a-SiO2 with an OH site density of 4.1 sites/nm², hexanethiol adsorbed, 1.45 nm² surface unit cell
functional: r²SCAN+rVV10
remark: one patch of a glass that a learned potential made; the slab has a lower form
dipole moment change per cell upon adsorption (positive end outward = positive): -0.12 e Å
ZPVE contribution to the adsorption energy: 0.04 eV
entropy change on adsorption (harmonic approximation, 250 °C, 1 bar): -188 J/(mol K)